DFT results

clean Si(001)-2×1, band of the torsion of SiH2 bonded to Si (mixed with the rock of SiH2 bonded to Ge and Si; Ge-Si stretch of SiH2 bonded to Ge and Si; the higher in wavenumber of 2 such; one mode per cell) at the reacting site after the step Si2H6(g) → Si2H5* + H* (at the two atoms of one dimer (bare Si and bare Ge)), 2.4 nm² cell by PBEsol (remark: not checked against measurements; the product may have lower forms) -> IIR per cell (E ⊥ surface) 0.2 km/mol